DFT results

[RPBE//r²SCAN+rVV10] α-cristobalite SiO2(101) with 4.9 single Si-OH groups per nm², reaction O-TaCl4* + Si2H6 → O-TaHCl3* + SiH2(SiH3)Cl (ligand swap with a co-reactant; following O-H* + TaCl5 → O-TaCl4* + HCl; the grafted Ta is bonded to one O and one OH of the surface), periodic surface cell, 1.63 nm² (remark: not checked against measurements): activation barrier (from the adsorbed state) = 0.82 eV, transition-state energy (relative to the separated reactants) = 1.01 eV, reverse barrier (from the adsorbed products) = 0.65 eV, overall barrier (largest rise from any state to a later one, desorption included) = 1.01 eV